crystal; symmetry; method; remark; result
ordered Cd0.2Zn0.8Te; P3m1; AMSET without the carriers' screening of phonons (r2SCAN's bands fitted to HSE06's, with spin-orbit coupling); -; "μ_h (AMSET, 600 K) 32 cm² V⁻¹ s⁻¹; p-type PF_max (AMSET, 600 K) 3.1 μW/(cm K²); AMSET-predicted Seebeck coefficient α at n_h = 10¹⁹ cm⁻³ and T = 600 K 238 μV/K; peak p-type ZT at 600 K with an assumed lattice thermal conductivity 0.13; hole mobility μ_h at 600 K along the second-highest-mobility axis (AMSET) 47 cm² V⁻¹ s⁻¹; polar optical phonon scattering rate of holes in the pure crystal at 600 K 96.0 per ps"
As8Se3; R-3m; r2SCAN+D4; only rough, in a semimetal; intermediate principal plasma energy normalized to the largest 1